Simulation summary

formula  space group  method  result
PbCd₂Th  P4/mmm  r2SCAN  states at Fermi level with spin-orbit coupling 0.44 per eV per atom
Cu₃YCa  Cmcm  r2SCAN  interband ε2 (0.5 eV) 78; interband ε2 (0.75 eV) 56; interband ε2 (1 eV) 39; interband ε2 (1.25 eV) 27; interband ε2 (1.5 eV) 17; interband ε2 (2 eV) 8.5
PbAgRb₂F₆  Fm3̄m  r2SCAN  mean interband ε2 from 800 to 2500 nm 3.7
Pd₉MnV₂  P4/mmm  r2SCAN  net magnetic moment 0.0 μB/atom
BaSrZn  I4mm  r2SCAN  shear modulus 11.3 GPa; Young's modulus 27.6 GPa; Poisson ratio 0.22; density 3.95 g/cm³; hydrostatic bulk modulus 16.1 GPa; universal anisotropy index 0.19
ZrHf₂N₂  R3̄m  r2SCAN  permittivity at 633 nm (ε1) -4.4; permittivity at 633 nm (ε2) 18
Tl₂K₂RbCl₅  Immm  HSE06  theoretical band gap 4.3 eV
Ga₆Ti₅Hf  Immm  r2SCAN  field gradient Vzz (Hf) 8.52 ×10²¹ V/m²; field gradient's asymmetry (Hf) 0.16; quadrupole coupling size (Hf) 695 MHz; highest NQR line (Hf) 148 MHz
Rb₅PTe  P4/mmm  r2SCAN+rVV10  electrons per atom (filled shells, Rb 4p) 6.0; band centre from the valence band top (filled shells, Rb 4p) -12.58 eV; electrons per atom (filled shells, P 3p) 4.8; band centre from the valence band top (filled shells, P 3p) -0.46 eV; electrons per atom (filled shells, Te 5s) 1.9; band centre from the valence band top (filled shells, Te 5s) -10.67 eV
Na2Ag3OsO6  C2/m  HSE06  theoretical least direct gap 1.31 eV
AuAs₂F₁₂  P1̄  r2SCAN+rVV10  gap slope with pressure 6.9 meV/GPa; theoretical gap slope with log volume -0.14 eV; theoretical least direct gap slope with log volume -0.14 eV; log moment slope with log volume -0.02; hydrostatic bulk modulus 19.5 GPa
BaCo2F6  P-31m  r2SCAN+U shifted to the HSE06 gap  refractive index at long wavelengths 1.49; electronic permittivity 2.21; refractive index at 589 nm 1.49; birefringence at long wavelengths 0.007; birefringence at 589 nm 0.008; Abbe number 76